First-principles data

r2SCAN predicts that hcp Co [No. 194] (remark: doubtful) has an average band velocity magnitude at E_F of 3.613 10⁵ m/s. PBEsol gives Mg2ScPd3 [P4/mmm] (remark: without LO-TO splitting) an ω_max(Γ) of 301 cm⁻¹. PBEsol predicts that TiCo2Pt [No. 123] has a formation energy per atom of -0.54 eV per atom. r2SCAN gives KHS [No. 11] ((001) plane strained biaxially by +2.4%) a computed band gap of 3.77 eV. LDA gives TiSnO [No. 156] a mean density of states in a window of roughly ±0.2 eV centred on E_F of 0.484 states/eV per atom and an average band velocity magnitude at E_F of 3.940 10⁵ m/s. vdW-DF-cx gives Mg2RuSn [No. 194] a mean density of states in a window of roughly ±0.2 eV centred on E_F of 0.607 states/eV per atom. r2SCAN gives BaAgZn2Ga [No. 44] (under 3 GPa) a mean atomic volume of 21.5 Å3/atom. AM05 predicts that HfTiMoNi [No. 216] has a mean density of states in a window of roughly ±0.2 eV centred on E_F of 0.523 states/eV per atom and an average band velocity magnitude at E_F of 3.438 10⁵ m/s. CAM-B3LYP predicts that Sc2CuAgSn2S6 [No. 8] (+2% axial strain in the [100] direction) has a computed band gap of 4.00 eV. PBEsol gives ordered W0.75Mo0.25 [No. 223] (remark: doubtful) a mean density of states in a window of roughly ±0.2 eV centred on E_F of 0.432 states/eV per atom. r2SCAN gives WZr2TiN2 [No. 38] a mean atomic volume of 14.1 Å3/atom. r2SCAN predicts that PbSi4O9 [C2] has an a-axis lattice constant of 7.054 Å, a unit-cell edge length b of 11.11 Å, a c-axis length of 4.353 Å, a density of 4.942 g/cm3, a ⟨d_NN⟩ of 1.692 Å and a β angle of the conventional unit cell of 114.1 deg. PBEsol+SOC predicts that ScHf3Ti2 [P-62m] (remark: doubtful: it includes the strain energy of another functional's geometry) has a formation energy per atom of 0.03 eV per atom. LDA predicts that RbAsTe2 [No. 160] has an effective mass of electrons of 0.11 m_0. PBEsol predicts that Lu3Sc3TaO12 [No. 146] (remark: doubtful: the average over energy may be far from the value at the Fermi level itself, and can even change the other way) has a mean density of states in a window of roughly ±0.4 eV centred on E_F of 0.536 states/eV per atom. TASK predicts that RbLaSeTe [No. 160] has an effective mass of electrons of 0.86 m_0.